According to DFT-PBEsol, CaF2(010) (Pnma) (5.3 Å film) has an electron affinity (EA) of 1.55 eV.
According to DFT-r2SCAN, Al2NP(11-20) (R3m) (5.2 Å film) has an electron affinity (EA) of 4.25 eV.
According to r²SCAN+D4, a (11-20) slab of InGaAlAs3 (about 8 Å thick (on the ordered crystal's own axes), with Sb for the outermost As) has an electron affinity (EA) of 3.94 eV.
According to DFT-HSE06, ordered SnS0.5Se0.5(11-20) (R-3m) (8.3 Å film) has an electron affinity (EA) of 3.62 eV.